Computed values

r2SCAN+rVV10 run on B2 InY finished: elongation of the equilibrium crystal shape = 1, flatness of the minimum-surface-energy crystal shape = 1, average surface energy of the equilibrium crystal shape = 1.142 J m⁻², formation energy of a 5 nm nanoparticle = -0.385 eV/atom, Wulff shape sphericity Ψ = 0.96
r²SCAN run on strontium iron iridium oxide SrFeIrO6 in No. 149 finished: elongation of the equilibrium crystal shape = 1, flatness of the minimum-surface-energy crystal shape = 1.06, average surface energy of the equilibrium crystal shape = 0.77 J m⁻², formation energy of a 5 nm nanoparticle = -1.501 eV/atom
r2SCAN+rVV10 run on scandium sulfide Sc6S5 in No. 12 finished: elongation of the equilibrium crystal shape = 1, flatness of the minimum-surface-energy crystal shape = 1.001, proportion of the equilibrium particle surface occupied by the dominant facet type = 67 %, average surface energy of the equilibrium crystal shape = 0.88 J m⁻², formation energy of a 5 nm nanoparticle = -1.813 eV/atom, Wulff shape sphericity Ψ = 0.81
r²SCAN run on antiperovskite SnCa3O in No. 221 (remark: with most of the surface rearranged) finished: elongation of the equilibrium crystal shape = 1, flatness of the minimum-surface-energy crystal shape = 1, average surface energy of the equilibrium crystal shape = 0.976 J m⁻², formation energy of a 5 nm nanoparticle = -1.638 eV/atom, Wulff shape sphericity Ψ = 0.96
r²SCAN run on scandium niobium silicide ScNbSi in No. 129 finished: elongation of the equilibrium crystal shape = 1, flatness of the minimum-surface-energy crystal shape = 1.49, proportion of the equilibrium particle surface occupied by the dominant facet type = 34 %, average surface energy of the equilibrium crystal shape = 1.656 J m⁻², formation energy of a 5 nm nanoparticle = -0.437 eV/atom, Wulff shape sphericity Ψ = 0.90
r²SCAN run on calcium niobium nitride CaNbN2 in No. 166 finished: elongation of the equilibrium crystal shape = 1.07, flatness of the minimum-surface-energy crystal shape = 1, proportion of the equilibrium particle surface occupied by the dominant facet type = 100 %, average surface energy of the equilibrium crystal shape = 0.876 J m⁻², formation energy of a 5 nm nanoparticle = -1.277 eV/atom, Wulff shape sphericity Ψ = 0.81
r²SCAN run on Ba3SeO6 in No. 148 finished: elongation of the equilibrium crystal shape = 1.13, flatness of the minimum-surface-energy crystal shape = 1, proportion of the equilibrium particle surface occupied by the dominant facet type = 44 %, average surface energy of the equilibrium crystal shape = 0.67 J m⁻², formation energy of a 5 nm nanoparticle = -2.143 eV/atom, Wulff shape sphericity Ψ = 0.95
r2SCAN+rVV10 run on magnesium tetraboride in No. 62 finished: elongation of the equilibrium crystal shape = 1, flatness of the minimum-surface-energy crystal shape = 1.24, proportion of the equilibrium particle surface occupied by the dominant facet type = 31 %, average surface energy of the equilibrium crystal shape = 2.30 J m⁻², formation energy of a 5 nm nanoparticle = -0.012 eV/atom, Wulff shape sphericity Ψ = 0.95
r²SCAN run on intermetallic Li2PdPt in No. 160 (remark: with most of the surface rearranged) finished: elongation of the equilibrium crystal shape = 1.01, flatness of the minimum-surface-energy crystal shape = 1, average surface energy of the equilibrium crystal shape = 1.251 J m⁻², formation energy of a 5 nm nanoparticle = -0.389 eV/atom, Wulff shape sphericity Ψ = 0.95
r2SCAN+rVV10 run on barium lanthanum palladium antimonide BaLaPd2Sb2 in No. 164 finished: elongation of the equilibrium crystal shape = 1, flatness of the minimum-surface-energy crystal shape = 1.06, average surface energy of the equilibrium crystal shape = 0.969 J m⁻², formation energy of a 5 nm nanoparticle = -0.954 eV/atom, Wulff shape sphericity Ψ = 0.96
r2SCAN+rVV10 run on intermetallic Y2Rh3Sn5 in No. 36 finished: elongation of the equilibrium crystal shape = 1.09, flatness of the minimum-surface-energy crystal shape = 1.012, proportion of the equilibrium particle surface occupied by the dominant facet type = 17 %, average surface energy of the equilibrium crystal shape = 1.35 J m⁻², formation energy of a 5 nm nanoparticle = -0.569 eV/atom, Wulff shape sphericity Ψ = 0.96
r²SCAN run on Rb2C2O4 in Pbam finished: elongation of the equilibrium crystal shape = 1.052, flatness of the minimum-surface-energy crystal shape = 1.6, proportion of the equilibrium particle surface occupied by the dominant facet type = 47 %, average surface energy of the equilibrium crystal shape = 0.25 J m⁻², formation energy of a 5 nm nanoparticle = -1.630 eV/atom, Wulff shape sphericity Ψ = 0.87
r2SCAN+rVV10 run on niobium boride Nb5B6 in No. 65 finished: elongation of the equilibrium crystal shape = 1.02, flatness of the minimum-surface-energy crystal shape = 1.04, average surface energy of the equilibrium crystal shape = 3.43 J m⁻², formation energy of a 5 nm nanoparticle = -0.568 eV/atom, Wulff shape sphericity Ψ = 0.95
r²SCAN run on InTi4N3 in P63/mmc finished: elongation of the equilibrium crystal shape = 1.02, flatness of the minimum-surface-energy crystal shape = 1, proportion of the equilibrium particle surface occupied by the dominant facet type = 25 %, average surface energy of the equilibrium crystal shape = 1.91 J m⁻², formation energy of a 5 nm nanoparticle = -1.412 eV/atom, Wulff shape sphericity Ψ = 0.94
r²SCAN run on Zr8CO3 in No. 12 finished: elongation of the equilibrium crystal shape = 1.14, flatness of the minimum-surface-energy crystal shape = 1.03, average surface energy of the equilibrium crystal shape = 1.74 J m⁻², formation energy of a 5 nm nanoparticle = -1.388 eV/atom, Wulff shape sphericity Ψ = 0.93
r2SCAN+rVV10 run on chalcopyrite-type zinc tin diphosphide finished: elongation of the equilibrium crystal shape = 1.06, flatness of the minimum-surface-energy crystal shape = 1, proportion of the equilibrium particle surface occupied by the dominant facet type = 34 %, average surface energy of the equilibrium crystal shape = 1.00 J m⁻², formation energy of a 5 nm nanoparticle = -0.093 eV/atom, Wulff shape sphericity Ψ = 0.97
r2SCAN+rVV10 run on intermetallic Sr2Pd2Sn in No. 43 finished: elongation of the equilibrium crystal shape = 1.04, flatness of the minimum-surface-energy crystal shape = 1.077, proportion of the equilibrium particle surface occupied by the dominant facet type = 30 %, average surface energy of the equilibrium crystal shape = 0.99 J m⁻², formation energy of a 5 nm nanoparticle = -0.587 eV/atom, Wulff shape sphericity Ψ = 0.97
r2SCAN+rVV10 run on Ba2LaBiO6 in C2/m finished: elongation of the equilibrium crystal shape = 1.06, flatness of the minimum-surface-energy crystal shape = 1.03, proportion of the equilibrium particle surface occupied by the dominant facet type = 26 %, average surface energy of the equilibrium crystal shape = 1.08 J m⁻², formation energy of a 5 nm nanoparticle = -2.524 eV/atom, Wulff shape sphericity Ψ = 0.94
r2SCAN+rVV10 run on BaY2Se3 in P-3m1 finished: elongation of the equilibrium crystal shape = 1.01, flatness of the minimum-surface-energy crystal shape = 1, average surface energy of the equilibrium crystal shape = 0.628 J m⁻², formation energy of a 5 nm nanoparticle = -1.995 eV/atom
r2SCAN+rVV10 run on cesium silver bismuth sulfide CsAg2BiS3 in No. 14 finished: elongation of the equilibrium crystal shape = 1.24, flatness of the minimum-surface-energy crystal shape = 1.32, proportion of the equilibrium particle surface occupied by the dominant facet type = 35 %, average surface energy of the equilibrium crystal shape = 0.36 J m⁻², formation energy of a 5 nm nanoparticle = -0.513 eV/atom, Wulff shape sphericity Ψ = 0.89
r²SCAN run on α-Ta2C in P-3m1 finished: elongation of the equilibrium crystal shape = 1.01, flatness of the minimum-surface-energy crystal shape = 1, proportion of the equilibrium particle surface occupied by the dominant facet type = 75 %, average surface energy of the equilibrium crystal shape = 2.846 J m⁻², formation energy of a 5 nm nanoparticle = -0.363 eV/atom, Wulff shape sphericity Ψ = 0.88
r2SCAN+rVV10 run on uranium palladium antimonide UPdSb2 in No. 129 finished: elongation of the equilibrium crystal shape = 1, flatness of the minimum-surface-energy crystal shape = 1.07, average surface energy of the equilibrium crystal shape = 1.14 J m⁻², formation energy of a 5 nm nanoparticle = -0.418 eV/atom, Wulff shape sphericity Ψ = 0.96, {001} Wulff area fraction = 8.3 %
r²SCAN run on yttrium platinum germanide Y2Pt5Ge3 in No. 72 finished: elongation of the equilibrium crystal shape = 1.02, flatness of the minimum-surface-energy crystal shape = 1.04, proportion of the equilibrium particle surface occupied by the dominant facet type = 30 %, average surface energy of the equilibrium crystal shape = 1.111 J m⁻², formation energy of a 5 nm nanoparticle = -0.778 eV/atom, Wulff shape sphericity Ψ = 0.94
r2SCAN+rVV10 run on hafnium nitride Hf4N3 in No. 160 finished: elongation of the equilibrium crystal shape = 1.08, flatness of the minimum-surface-energy crystal shape = 1, proportion of the equilibrium particle surface occupied by the dominant facet type = 48.6 %, average surface energy of the equilibrium crystal shape = 2.32 J m⁻², formation energy of a 5 nm nanoparticle = -1.475 eV/atom, Wulff shape sphericity Ψ = 0.93